Simulation summary

With PBE0-D3(BJ)//ωB97X-D3(BJ), we obtain for the O⁻ + MoS2⁺ ion-pair channel of gas-phase MoOS2 under electron impact (remark: not checked against measurements; the double hybrid and the other functionals disagree) a 0 K thermochemical threshold energy of 12.42 eV.
Calculations on the electron-induced loss of a singly charged bromine cation from gas-phase GaFBr2 leaving neutral GaFBr and 2 free electrons with r2SCAN-D4//ωB97X-D3(BJ) (remark: not checked against measurements) yield a 0 K thermochemical threshold energy of 15.32 eV.
Calculations on gas-phase negative ion formation via e⁻ + WOF2 → WF2 + O⁻ with B2GP-PLYP-D3(BJ)//ωB97X-D3(BJ) (remark: not checked against measurements; a ground state's spin is unsure) yield a 0 K thermochemical threshold energy of 6.24 eV.
Calculations on the gas-phase dissociative electron attachment e⁻ + Cu(CNMe) → Cu⁻ + CNMe (CNMe: methyl isocyanide) with r2SCAN-D4//ωB97X-D3(BJ) (remark: not checked against measurements) yield a 0 K thermochemical threshold energy of -0.11 eV.